Crystal, Space group, Case, Theory, Remark, Result, measured
Sn5S9Se, P3m1, "Ge substituting for Sn (site 5 of 5), 1 in 15", LDA, -, theoretical widest gap near the Fermi level 0.430 eV; theoretical gap between filled and empty levels 0.430 eV, -
YHfGe, P4/nmm, "neutral Y-on-Hf antisite, 24-atom cell", r²SCAN, -, mean outward shift of the defect site's first shell of neighbours 0.056 Å; largest shift of a host atom 0.057 Å, -
Ti5Mo3N4, Pmm2, -, r²SCAN, -, density of states within about 0.4 eV of the Fermi level 0.608 states/eV per atom, -
wolframite-type ScNbO4, P2/c, "Ru substituting for Sc, 1 in 4", PET-OMat-S+D3(BJ) (machine-learned potential), -, substitution energy 7.93 eV, -
B2 cobalt monosilicide, -, "Nb substitutional on Co (Nb(Co)), 6.25% Nb-doped", GGA-PBEsol, -, density of states within about 0.4 eV of the Fermi level 0.617 states/eV per atom; spin polarisation near the Fermi level -24.03 %, -
(100) Ti4Nb2CN5 surface, C2/m, 13.6 Å thin film, HSE, doubtful: it includes the strain energy of another functional's geometry, surface energy 2.66 J/m², -
Ta2MoW2CrN6, C2/m, -, MS-B86bl, -, density of states within about 0.4 eV of the Fermi level 0.383 states/eV per atom, -
Cs2NaTiCl6, Fm-3m, -, GGA-PBEsol, -, bulk modulus 23 GPa, -
AgCu2I4, I-4, "neutral Cu on the Ag site (Cu(Ag)), 35 atoms per supercell", r²SCAN+rVV10, -, density of states within about 0.4 eV of the Fermi level 0.718 states/eV per atom, -
Mg2CdSc6In3, C2/m, -, r²SCAN, -, elastic Debye temperature 340.1 K, -
(100) BaNiGe surface, Pnma, 11.7 Å thin film, r²SCAN, -, work function 2.68 eV, -
RbCaCl3, R3c, "neutral Ca-on-Rb antisite, 40-atom cell, from the pure elements", r²SCAN+D3(BJ), -, formation energy 1.90 eV, -
YPd2Si2, -, "(100) film, about 8 Å thick, with Pt for the outermost Pd", optB86b-vdW, -, density of states within about 0.2 eV of the Fermi level 0.501 states/eV per atom, -
RaZnPF, P4/nmm, -, PET-MAD-S 1.6 (machine-learned potential), -, elastic constant C44 26.27 GPa; Poisson's ratio (Hill average) 0.323, -
Ni3In7, Im-3m, "Mg substitutional on In (Mg(In)) (4-fold site), 1/28 substitution", vdW-DF2, doubtful: it includes the strain energy of another functional's geometry, substitution energy -0.62 eV, -
CdBeZnHgTe4, I-4, -, HSEsol, -, hole mass (harmonic mean over directions) 0.224 m_e, -
BaIr2Sn2, P4/nmm, "(100) surface, 6.8 Å film", r²SCAN+D3(BJ)-ATM, -, density of states within about 0.2 eV of the Fermi level 0.478 states/eV per atom, -
Cd2Zn3Hg3S2Te6, C2, -, HSE, doubtful: it includes the strain energy of another functional's geometry, energy of mixing from CdHg3STe3 and CdZn3STe3 in the Pmm2 structure 0.341 meV/atom, -
Mg3IrAu2, P4/mmm, -, LDA, doubtful: it includes the strain energy of another functional's geometry, formation energy -0.52 eV per atom, -
TiAl, Pmma, "(010) surface, 5.8 Å film", r²SCAN, -, mean distance to the nearest neighbour 2.746 Å; distance between the film's outermost nuclei 3.806 Å; shortest distance between two atoms 2.725 Å, -
wurtzite indium monoarsenide, -, -, HISS, -, hole mass (harmonic mean over directions) 0.123 m_e, InAs (F-43m): hole mass = 0.41 m_e (298 K)
CoSe2, P-3m1, "sheet, 1 layer", rVV10, -, density of states within about 0.2 eV of the Fermi level 1.011 states/eV per atom, -
Sc6As3SeS2, C2/m, "neutral Sc vacancy defect (v(Sc)) (next to 3 As and 3 S), 36 atoms per supercell", GGA-PBEsol, -, density of states within about 0.4 eV of the Fermi level 0.309 states/eV per atom, -
Mg3Ir2RhGa3, P-62m, -, MS1, doubtful, density of states within about 0.2 eV of the Fermi level 0.369 states/eV per atom, -